Calculated properties

crystal  symmetry  system  theory  remark  result
monoclinic hafnium oxide  -  vacancy on the oxygen sublattice complexed with nitrogen replacing oxygen (V_O–N_O), on the O site with 3 Hf neighbours at a mean 2.08 Å and the O site with 3 Hf neighbours at a mean 2.08 Å, net spin 0 μB at charge +3 and 1 μB at charge +2, in a metastable form at charge +2  HISS  one charge is never the lowest (negative U); such values missed their lab check  E_rel (q = +3, from the q = +2 geometry) 1.33 eV; Huang–Rhys factor S for relaxation in charge state +3 from the geometry of charge state +2 44; accepting-mode phonon energy ħΩ for charge state +3, along the +3/+2 configuration coordinate 26 meV; E_rel (q = +2, from the q = +3 geometry) 1.29 eV; Huang–Rhys factor S for relaxation in charge state +2 from the geometry of charge state +3 42; accepting-mode phonon energy ħΩ for charge state +2, along the +3/+2 configuration coordinate 26 meV
SiC (silicon carbide)  No. 216  in tension along [221], other stresses relaxed  r²SCAN  -  dilatation at 1% applied strain in tension 0.8 %; dilatation at 2.5% applied strain in tension 2.0 %; dilatation at 5% applied strain in tension 3.9 %; dilatation at 7.5% applied strain in tension 5.9 %; dilatation at 10% applied strain in tension 7.9 %; dilatation at 12.5% applied strain in tension 9.9 %
the gas-phase dissociative ionization e⁻ + Si(CH2tBu)Cl3 → Si(CH2tBu)Cl2⁺ + Cl + 2 e⁻  -  -  CCSD(T)//ωB97X-D3(BJ)  not checked against measurements  minimum energy thermochemically required for the reaction at 0 K 11.63 eV
Zn at an W site in a-W39Si23N38  -  mean over sites  RPBE on r²SCAN geometries  not checked against measurements; a learned potential made the glass  E_sub (vs. bulk Zn and bulk W) 0.42 eV